{"formula": "NbCu3Te2Se2", "sg": "Cmm2, no. 35", "xc": "hybrid DFT (HSE06)", "calculated band gap [eV]": 1.72}
{"formula": "Bi2O2(SO3)", "sg": "P1", "xc": "r2SCANh", "remark": "without LO-TO splitting", "highest zone-center phonon frequency [cm-1]": 1041}
{"formula": "RuMoNb6", "sg": "I4/mmm, no. 139", "case": "(100) slab", "xc": "r2SCAN+rVV10", "surface energy [J/m2]": 2.87}
{"formula": "MoScSi", "sg": "P4/nmm, no. 129", "xc": "DFT (r2SCAN)", "remark": "the magnetic order is undecided", "net magnetic moment [μB/atom]": 0.06}